{"compound": "NiPt3Si4", "space_group": "Pm", "method": "DFT (PBE)", "density of states within about 0.2 eV of the Fermi level [states/eV per atom]": 0.280}
{"compound": "CrNbS4", "space_group": "P-6m2", "method": "revTPSS", "remark": "doubtful", "density of states within about 0.2 eV of the Fermi level [states/eV per atom]": 0.477}
{"compound": "PbSrCuO3", "space_group": "Imm2", "method": "PBE+rVV10L", "density of states within about 0.2 eV of the Fermi level [states/eV per atom]": 0.123}
{"compound": "zirconium(IV) selenide (ZrSe2)", "space_group": "P-3m1", "system": "pressure: 2 GPa", "method": "r²SCAN+rVV10", "remark": "doubtful", "density of states within about 0.2 eV of the Fermi level [states/eV per atom]": 0.042}